At the r2SCAN+rVV10 level, N substituting for O in Ni2SiO4 in Fd-3m (1 in 16) shows a net spin moment of the cell of 15 μB and a largest spin moment on one atom of 1.680 μB. At the AM05 level, phosphorus-site carbon (site 1 of 2) in Al2In2NP3 in Pmm2, No. 25 (substituted fraction x = 1/12) (remark: doubtful) shows a net spin moment of the cell of 0.008 μB and a largest spin moment on one atom of 0.001 μB. At the r²SCAN level, a neutral Ga-on-Cr antisite in TaCrGaC in P-6m2 (32-atom cell) (remark: doubtful) shows a net spin moment of the cell of 13.74 μB. According to GGA-PBEsol, oxygen-site phosphorus (site 2 of 3) in Al2BiLaO6 in Imm2, No. 44 (P doping level: 4.17%) has a net spin moment of the cell of 1 μB and a largest spin moment on one atom of 0.229 μB. At the r2SCAN+D3(BJ)-ATM level, F substituting for O (next to 3 Lu) in La2LuScO6 in P-6m2 (1 in 24) shows a net spin moment of the cell of 1 μB and a largest spin moment on one atom of 0.051 μB. According to GGA-PBEsol, mercury-site indium in Br2HgO2Sr2 in C2/m, No. 12 (substituted fraction x = 1/4) has a net spin moment of the cell of 0.926 μB and a largest spin moment on one atom of 0.175 μB. According to r²SCAN, a neutral sodium-site vacancy in a sheet of Na2PdCl6 (disodium hexachloropalladate) (36 atoms/cell) has a net spin moment of the cell of 1 μB and a largest spin moment on one atom of 0.116 μB. At the GGA-PBEsol level, aluminum-site mercury in chalcopyrite silver aluminum disulfide (substituted fraction x = 1/8) (remark: doubtful: the moment doesn't fit the electron count, so bands are partly filled on this k-mesh) shows a net spin moment of the cell of 0.532 μB and a largest spin moment on one atom of 0.036 μB.